Simulation summary

Ti substituting for Si in 4H-silicon carbide (4H polytype, quasi-cubic (k) Si site, neutral) was studied in HSE06 hybrid DFT (remark: from a small supercell, whose images affect the defect strongly), where its smallest eigenvalue of the on-site force-constant matrix of Ti equals 21.4 eV/Å², its Ti self-force constant in the principal direction of intermediate stiffness equals 26.2 eV/Å² and its maximum principal value of the onsite force-constant tensor Φii of the titanium atom equals 26.2 eV/Å².
A Ti substitutional in silicon (neutral) was studied in HSE06 hybrid DFT (remark: from a small supercell, whose images affect the defect strongly), where its diagonal element of the isotropic on-site force-constant matrix of Ti equals 11.1 eV/Å².